Simulation summary

Task: estimate the DD-r2SCAN result for Cd on Ga's site next to Cd on Ga's site in wurtzite GaN (P63mc) (net spin 1 μB at charge -1 and 0 μB at charge -2) (remark: the pair isn't bound at some charges; such barriers missed their lab check, and real ones can be far lower).
Answer: classical capture barrier from the configuration-coordinate curves (electron capture at charge -1) 1.17 eV, Marcus capture barrier (electron capture at charge -1) 1.63 eV and Marcus capture barrier (hole capture at charge -2) 0.78 eV

Task: estimate the DD-r2SCAN result for the complex formed by a S substitutional on As and an As monovacancy in cubic GaAs (μ_tot(q = 0) = 0 μB, μ_tot(q = -1) = 1 μB) (remark: the same atoms are lower as another defect; it has rearranged away from the named sites; one vibration describes it poorly; such barriers missed their lab check, and real ones can be far lower).
Answer: classical capture barrier from the configuration-coordinate curves (electron capture at charge 0) 0.07 eV

Q: What does DD-r2SCAN give for a Pt substitutional on Ga in zinc blende GaP (F-43m, No. 216) (μ_tot(q = -2) = 1 μB, μ_tot(q = -3) = 0 μB) (remark: such barriers missed their lab check, and real ones can be far lower)?
A: The classical capture barrier from the configuration-coordinate curves (electron capture at charge -2) is 0.01 eV and the Marcus capture barrier (electron capture at charge -2) is 0.01 eV.

Task: estimate the HISS result for a B substitutional on Si in Hf1 O4 Si1 (I41/amd, No. 141) (μ_tot(q = +1) = 2 μB, μ_tot(q = 0) = 1 μB) (remark: the same atoms are lower as another defect; the carrier changes its orbital on the way; from an extrapolated curve; such barriers missed their lab check, and real ones can be far lower).
Answer: classical capture barrier from the configuration-coordinate curves (hole capture at charge 0) 0.03 eV

Task: estimate the DD-r2SCAN result for the complex formed by an Al substitutional on Ga and a Ga monovacancy in InGaZnO4 (indium gallium zinc oxide) (P2/m, No. 10) (ordered cation arrangement, net magnetization 1 μB (q = 0), 0 μB (q = -1)) (remark: one charge is never the lowest (negative U); such barriers missed their lab check, and real ones can be far lower).
Answer: classical capture barrier from the configuration-coordinate curves (electron capture at charge 0) 0.00 eV, Marcus capture barrier (electron capture at charge 0) 0.00 eV and Marcus capture barrier (hole capture at charge -1) 0.12 eV

Q: What does DFT-HSE06 give for a Rh substitutional on Ga in beta-Ga2O3 (6-fold O-coordinated Ga site, mean distance 2.00 Å, total magnetic moment 1 μB for q = +1 and 0 μB for q = 0) (remark: such barriers missed their lab check, and real ones can be far lower)?
A: The classical capture barrier from the configuration-coordinate curves (electron capture at charge +1) is 1.19 eV and the Marcus capture barrier (electron capture at charge +1) is 1.23 eV.

Q: What does HISS give for the complex formed by a Ge substitutional on Si and an O monovacancy in alpha-quartz SiO2 (P3221, No. 154) (total magnetization (μB): 1 for q = +1, 0 for q = 0, metastable minimum for q = 0) (remark: one charge is never the lowest (negative U); such barriers missed their lab check, and real ones can be far lower)?
A: The classical capture barrier from the configuration-coordinate curves (electron capture at charge +1) is 1.40 eV, the Marcus capture barrier (electron capture at charge +1) is 1.55 eV, the classical capture barrier from the configuration-coordinate curves (hole capture at charge 0) is 1.54 eV and the Marcus capture barrier (hole capture at charge 0) is 1.09 eV.

Q: What does HISS give for a Ta substitutional on Al in α-Al2O3 (R-3c, No. 167) (total magnetization (μB): 1 for q = -3, 0 for q = -4, metastable minimum for q = -4) (remark: one charge is never the lowest (negative U); such barriers missed their lab check, and real ones can be far lower)?
A: The classical capture barrier from the configuration-coordinate curves (electron capture at charge -3) is 0.10 eV and the Marcus capture barrier (electron capture at charge -3) is 0.10 eV.

Task: estimate the DFT-r2SCAN result for C on O's site in hexagonal La2O3 (P-3m1) (net spin 0 μB at charge +4 and 1 μB at charge +3, in a metastable form at charge +4) (remark: one charge is never the lowest (negative U); from an extrapolated curve; such barriers missed their lab check, and real ones can be far lower).
Answer: classical capture barrier from the configuration-coordinate curves (electron capture at charge +4) 0.35 eV

Q: What does HISS give for Ir on Ti's site in rutile TiO2 (P42/mnm) (net spin 0 μB at charge -1 and 1 μB at charge -2) (remark: depends on the cell's size; the host also self-traps holes; such barriers missed their lab check, and real ones can be far lower)?
A: The classical capture barrier from the configuration-coordinate curves (hole capture at charge -2) is 1.38 eV.

Task: estimate the DFT-HSE06 result for a Se substitutional on O in bixbyite In2O3 (μ_tot(q = +6) = 0 μB, μ_tot(q = +5) = 1 μB) (remark: it has rearranged away from the named sites; one charge is never the lowest (negative U); an unsure charge correction; one vibration describes it poorly; the host also self-traps holes; such barriers missed their lab check, and real ones can be far lower).
Answer: classical capture barrier from the configuration-coordinate curves (hole capture at charge +5) 0.62 eV

Task: estimate the HISS result for a Mn substitutional on Si in 3C-SiC (μ_tot(q = +1) = 2 μB, μ_tot(q = 0) = 3 μB) (remark: from an extrapolated curve; such barriers missed their lab check, and real ones can be far lower).
Answer: classical capture barrier from the configuration-coordinate curves (electron capture at charge +1) 0.87 eV

Task: estimate the DFT-HSE06 result for substitutional Cd in diamond cubic Si (μ_tot(q = -1) = 1 μB, μ_tot(q = -2) = 0 μB) (remark: the carrier changes its orbital on the way; such barriers missed their lab check, and real ones can be far lower).
Answer: classical capture barrier from the configuration-coordinate curves (electron capture at charge -1) 0.06 eV, Marcus capture barrier (electron capture at charge -1) 0.07 eV and Marcus capture barrier (hole capture at charge -2) 0.86 eV

Q: What does HISS give for a Sc monovacancy in cubic Sc2O3 (6-fold O-coordinated Sc site, mean distance 2.12 Å, total magnetic moment 1 μB for q = -2 and 0 μB for q = -3) (remark: one charge is never the lowest (negative U); such barriers missed their lab check, and real ones can be far lower)?
A: The classical capture barrier from the configuration-coordinate curves (electron capture at charge -2) is 1.68 eV, the Marcus capture barrier (electron capture at charge -2) is 1.62 eV and the Marcus capture barrier (hole capture at charge -3) is 0.07 eV.

Q: What does HISS give for N on O's site in HfZrO4 (Pc) (on the O site with 2 Hf + 1 Zr neighbours at a mean 2.11 Å, net spin 1 μB at charge +2 and 0 μB at charge +1, in a metastable form at charge +2) (remark: such barriers missed their lab check, and real ones can be far lower)?
A: The classical capture barrier from the configuration-coordinate curves (electron capture at charge +2) is 1.66 eV and the Marcus capture barrier (electron capture at charge +2) is 1.33 eV.

Q: What does DFT-r2SCAN give for Ru on Zn's site in wurtzite ZnO (P63mc) (net spin 1 μB at charge +3 and 0 μB at charge +2) (remark: one charge would lose its carrier to a band; from an extrapolated curve; such barriers missed their lab check, and real ones can be far lower)?
A: The classical capture barrier from the configuration-coordinate curves (electron capture at charge +3) is 0.28 eV, the Marcus capture barrier (electron capture at charge +3) is 0.36 eV and the Marcus capture barrier (hole capture at charge +2) is 0.35 eV.

Task: estimate the DFT-r2SCAN result for the complex formed by a B substitutional on Si and an O substitutional on N in β-Si3N4 (3-fold Si-coordinated N site, mean distance 1.73 Å, total magnetic moment 0 μB for q = 0 and 1 μB for q = -1) (remark: one charge is never the lowest (negative U); such barriers missed their lab check, and real ones can be far lower).
Answer: classical capture barrier from the configuration-coordinate curves (electron capture at charge 0) 0.20 eV and classical capture barrier from the configuration-coordinate curves (hole capture at charge -1) 2.00 eV

Q: What does DFT-HSE06 give for a P substitutional on Al in wurtzite AlN (μ_tot(q = -1) = 1 μB, μ_tot(q = -2) = 0 μB) (remark: one charge is never the lowest (negative U); such barriers missed their lab check, and real ones can be far lower)?
A: The classical capture barrier from the configuration-coordinate curves (electron capture at charge -1) is 0.00 eV and the Marcus capture barrier (electron capture at charge -1) is 0.01 eV.

Task: estimate the DD-r2SCAN result for a Sn substitutional on Zr in m-ZrO2 (μ_tot(q = +1) = 1 μB, μ_tot(q = 0) = 0 μB) (remark: the carrier changes its orbital on the way; the host also self-traps holes; from an extrapolated curve; such barriers missed their lab check, and real ones can be far lower).
Answer: classical capture barrier from the configuration-coordinate curves (hole capture at charge 0) 0.05 eV and Marcus capture barrier (hole capture at charge 0) 0.06 eV

Task: estimate the DD-r2SCAN result for Ru on Cd's site in zinc-blende CdTe (F-43m) (net spin 0 μB at charge +2 and 1 μB at charge +1) (remark: from an extrapolated curve; such barriers missed their lab check, and real ones can be far lower).
Answer: classical capture barrier from the configuration-coordinate curves (electron capture at charge +2) 1.47 eV

Q: What does DFT-HSE06 give for Zn on Y's site in cubic Y2O3 (Ia-3) (on the Y site with 6 O neighbours at a mean 2.28 Å, net spin 1 μB at charge -2 and 0 μB at charge -3) (remark: it has rearranged away from the named sites; one charge is never the lowest (negative U); such barriers missed their lab check, and real ones can be far lower)?
A: The classical capture barrier from the configuration-coordinate curves (electron capture at charge -2) is 0.16 eV and the Marcus capture barrier (electron capture at charge -2) is 0.14 eV.